Computed values

formula & case & functional & remark & elastic tensor component C$_{11}$ [GPa] & elastic tensor component C$_{12}$ [GPa] & elastic tensor component C$_{13}$ [GPa] & elastic tensor component C$_{33}$ [GPa] & elastic tensor component C$_{44}$ [GPa] \\
\hline
wurtzite-structure AlN containing 4.17 at.% indium and 4.17 at.% lanthanum relative to total cations & zero external stress, random alloy modelled by one Al$_{44}$In$_2$La$_2$N$_{48}$ SQS, no domain walls & LDA & not checked against measurements & 348 & 140 & 114 & 344 & 98 \\